Calculated properties

crystal  symmetry  functional  lowest zone-center optical phonon frequency (negative if imaginary) [cm⁻¹]  one-third of the trace of the high-frequency dielectric tensor  orientationally averaged refractive index in the long-wavelength limit  optical birefringence (extraordinary minus ordinary)
CdSrF$_{4}$  #123  PBE  103.5  2.498  1.581  -0.009